DFT results

Pt$_5$NiGeSi$_2$ (space group I$\bar{4}$m2, no. 119), (100) facet, 5.8 Å thick layer
functional: r2SCAN meta-GGA
remark: doubtful: the cell's symmetry or starting geometry may have kept it from a lower structure
work function: 4.99 eV

Ta$_4$SnC$_2$P, (11-20) film, approximately 8 Å thick, indexed in the unit cell of the ordered structure
functional: HSE03
work function: 4.19 eV

Mg$_6$ZnIn$_2$ (space group P$\bar{6}$2m, no. 189), (10$\bar{1}$0) facet, 14.0 Å thick layer
functional: r2SCAN meta-GGA
work function: 3.96 eV

MgInSnBi, (110) film, approximately 7 Å thick, indexed in the ordered unit cell, with Pb on the outermost In sites
functional: vdW-DF3-opt1
work function: 4.08 eV

Mn$_5$Ir (space group P$\bar{6}$2m, no. 189), (10$\bar{1}$0) facet, 11.3 Å thick layer
functional: DFT-LDA
work function: 4.23 eV

Hf$_2$NbWC$_4$ (space group C2/m, no. 12), (010) facet, 7.9 Å thick layer
functional: r²SCAN+SOC
work function: 3.54 eV

V$_2$IrC, (11-20) film, approximately 7 Å thick, indexed in the ordered unit cell, with Co on the outermost Ir sites
functional: r2SCAN meta-GGA
remark: doubtful: the cells may be in different spin or electronic states, so their differences needn't come from the stated change
work function: 4.06 eV

La2SnSe5, (100) film, about 12 Å thick (on the ordered crystal's own axes)
functional: rev-vdW-DF2
remark: doubtful
work function: 5.36 eV

AuAg$_5$ (space group P$\bar{6}$2m, no. 189), (10$\bar{1}$0) facet, 17.1 Å thick layer
functional: HSE06 hybrid DFT
work function: 4.05 eV

Pt$_2$Te (space group P6$_3$/mmc, no. 194), (0001) facet, 17.4 Å thick layer
functional: r2SCAN meta-GGA
work function: 4.94 eV

Zr2AuAg (space group P4/mmm), (110) surface, 6.5 Å film
functional: r²SCAN+SOC
work function: 3.75 eV

MgLa2Cu2 (space group P4/mbm), (101) surface, 7.0 Å film
functional: HSE06 hybrid DFT
work function: 2.83 eV

Y$_2$Mo$_2$Ge$_2$C, (100) film, approximately 9 Å thick, indexed in the ordered unit cell, with Nb on the outermost Mo sites
functional: DFT (PBEsol)
work function: 3.44 eV

HfPd$_2$Au (space group P4/mmm, no. 123), (110) facet, 12.1 Å thick layer
functional: HSE06 hybrid DFT
work function: 4.56 eV

Ti$_3$B$_3$N (space group Cmcm, no. 63), (001) facet, 4.5 Å thick layer
functional: r2SCAN meta-GGA
work function: 3.80 eV

Ti$_2$TaMo$_6$ (space group C2/m, no. 12), (001) facet, 8.2 Å thick layer
functional: DFT (PBEsol)
work function: 3.80 eV

Ta$_5$W$_4$Pt (space group P4/mmm, no. 123), (110) facet, 9.1 Å thick layer
functional: r²SCAN+SOC
work function: 4.78 eV

Y$_8$Zn$_2$In (space group C2/m, no. 12), (010) facet, 7.7 Å thick layer
functional: DFT-LDA
work function: 2.62 eV

BaCu$_2$P$_4$ (space group Fddd, no. 70), (010) facet, 10.0 Å thick layer
functional: r2SCAN meta-GGA
work function: 3.70 eV

TaAuAg, (110) film, ≈8-Å-thick layer
functional: HSE06 hybrid DFT
work function: 4.35 eV

Co3PtPd2 (space group C2/m), (100) surface, 16.4 Å film
functional: HSE12s
work function: 4.32 eV

Ag$_2$Al (space group P4/nmm, no. 129), (100) facet, 5.7 Å thick layer
functional: WC
work function: 4.48 eV

In4Se3S, Cl substituting for Se (site 3 of 3) in a sheet, 1 in 12
functional: HSE06 hybrid DFT
remark: doubtful
work function: 4.02 eV

Ca$_2$AlSi (space group Amm2, no. 38), (010) facet, 15.5 Å thick layer
functional: HISS
work function: 3.41 eV

Y3Ge2Si2 (space group C2/m), (001) surface, 13.4 Å film
functional: HSEsol
work function: 2.97 eV

Sr5Ca (space group Pmmn), (010) surface, 12.5 Å film
functional: HSE06 hybrid DFT
work function: 2.60 eV

MgAg$_2$Cu, (100) film, thickness ≈ 10 Å, indexed as {110} in the underlying tetragonal cell, Au substituted for the outermost Ag
functional: DFT-LDA
work function: 4.54 eV

Ca$_2$Ga$_3$Al (space group Cm, no. 8), (010) facet, 6.7 Å thick layer
functional: DFT (PBEsol)
work function: 3.82 eV

Ta$_5$Mo$_2$, (001) film, ~14 Å slab cut parallel to the {310} planes of the cubic parent structure
functional: DFT (PBEsol)
work function: 3.84 eV

RhCo (space group P4mm, no. 99), (110) facet, 3.7 Å thick layer
functional: HSE06 hybrid DFT
remark: doubtful: the k-mesh, or the interpolation on it, may be too coarse
work function: 4.42 eV

FePt$_2$ (space group I4/mmm, no. 139), (110) facet, 9.6 Å thick layer
functional: HSE06 hybrid DFT
work function: 4.98 eV

Ti$_2$In$_5$, (100) film, ≈10-Å-thick layer
functional: HSE06 hybrid DFT
remark: doubtful: the cells may be in different spin or electronic states, so their differences needn't come from the stated change
work function: 3.91 eV